Calculated properties

Compound	System	Functional	Remark	Polar displacement of the metals along the metal-oxygen chain axis [Å]
Janus monolayer of NbOClBr (NbOI2-type) with Cl facing up and Br facing down	relaxed from a polar initial structure	DFT (PBEsol)	the same calculation in r2SCAN+rVV10 missed its lab check	0.108
an NbOI2-type monolayer of NbOI2	at +4% biaxial strain, relaxed from a polar start	DFT (r2SCAN)	the same calculation in r2SCAN+rVV10 missed its lab check	0.261